BeCu (space group Pm3̄m, cubic), cleavage along the (111) plane, cleavage between adjacent Cu and Be planes spaced 0.77 Å apart / r2SCAN / tensile stress across the cleavage plane when rigidly opened by 0.15 Å 15.5 GPa / tensile stress across the cleavage plane when rigidly opened by 0.3 Å 23.7 GPa / tensile stress across the cleavage plane when rigidly opened by 0.45 Å 27.6 GPa / tensile stress across the cleavage plane when rigidly opened by 0.6 Å 28.8 GPa / tensile stress across the cleavage plane when rigidly opened by 0.8 Å 28.1 GPa / tensile stress across the cleavage plane when rigidly opened by 1.05 Å 25.1 GPa